Within r²SCAN, a Mo2 Ni1 Rh1(100) slab [I4/mmm, #139] (t_film = 7.5 Å) is found to have an electronic density of states near the Fermi level (within about 0.2 eV) of 0.869 states/eV per atom.
an Au2 Cu2 Sn1(100) slab [P4/mbm, #127] (t_film = 3.5 Å) was studied in HSE (remark: doubtful), where its electronic density of states near the Fermi level (within about 0.2 eV) equals 0.213 states/eV per atom.
an In3 Ni2(11-20) slab [P-3m1, #164] (t_film = 4.4 Å) was studied in r²SCAN (remark: doubtful), where its electronic density of states near the Fermi level (within about 0.2 eV) equals 0.575 states/eV per atom.
Within r²SCAN+SOC, a Mo1 N1 Ta1(110) slab [P4/nmm, #129] (t_film = 6.5 Å) is found to have an electronic density of states near the Fermi level (within about 0.2 eV) of 0.489 states/eV per atom.
Within r²SCAN, a Fe2 Ge1 Mn1(110) slab [Fm-3m, #225] (t_film = 6.0 Å) is found to have an electronic density of states near the Fermi level (within about 0.2 eV) of 0.831 states/eV per atom, a spin polarisation in the vicinity of the Fermi level of -32.47 % and a maximum spin magnetic moment on a single atom of 3.414 μB.
A free-standing 2D crystal of Nb2 Pd1 S6 [C2/m, #12] (1 ML) was studied in rev-vdW-DF2, where its electronic density of states near the Fermi level (within about 0.2 eV) equals 0.163 states/eV per atom.
beta-WB [Cmcm] was studied in TM, where its electronic density of states near the Fermi level (within about 0.2 eV) equals 0.399 states/eV per atom and its mean Fermi velocity ⟨vF⟩ equals 6.542 10⁵ m/s.
a Ga1 In1 Sr1 Zn2(100) slab [Imm2, #44] (t_film = 8.7 Å) was studied in r²SCAN+D4 (remark: doubtful: the cell isn't fully relaxed), where its electronic density of states near the Fermi level (within about 0.2 eV) equals 0.404 states/eV per atom.
an As2 Cu1 Zr6(10-10) slab [P-62m, #189] (t_film = 6.4 Å) was studied in optPBE-vdW, where its electronic density of states near the Fermi level (within about 0.2 eV) equals 1.524 states/eV per atom.
Within MS-PBEl, the (100) surface of BaPdSi3 [I4mm] (4.4 Å film) is found to have an electronic density of states near the Fermi level (within about 0.2 eV) of 0.504 states/eV per atom.
Within r²SCAN, the (110) surface of CuGeP2 [I-42d] (3.7 Å film) is found to have an electronic density of states near the Fermi level (within about 0.2 eV) of 0.615 states/eV per atom.
The (11-20) surface of IrCo [P-6m2] (7.9 Å film) was studied in r²SCAN, where its electronic density of states near the Fermi level (within about 0.2 eV) equals 0.917 states/eV per atom, its spin polarisation in the vicinity of the Fermi level equals -31.30 % and its maximum spin magnetic moment on a single atom equals 2.264 μB.
Within optB88-vdW, inverse Heusler Fe₂CoAl is found to have an electronic density of states near the Fermi level (within about 0.2 eV) of 0.769 states/eV per atom, a mean Fermi velocity ⟨vF⟩ of 2.258 10⁵ m/s, a spin polarisation in the vicinity of the Fermi level of -26.44 % and a maximum spin magnetic moment on a single atom of 2.486 μB.
a Ti2 V4 W3(10-11) slab [P-3m1, #164] (t_film = 10.2 Å) was studied in r²SCAN (remark: doubtful), where its electronic density of states near the Fermi level (within about 0.2 eV) equals 0.997 states/eV per atom, its spin polarisation in the vicinity of the Fermi level equals 1.56 % and its maximum spin magnetic moment on a single atom equals 2.225 μB.
a Cu1 Ge2 Sc2(010) slab [C2/m, #12] (t_film = 6.0 Å) was studied in rev-vdW-DF2, where its electronic density of states near the Fermi level (within about 0.2 eV) equals 0.708 states/eV per atom.
a Co1 Fe3 Mn1(110) slab [Imm2, #44] (t_film = 7.9 Å) was studied in HSE, where its electronic density of states near the Fermi level (within about 0.2 eV) equals 0.349 states/eV per atom, its spin polarisation in the vicinity of the Fermi level equals -37.41 % and its maximum spin magnetic moment on a single atom equals 3.740 μB.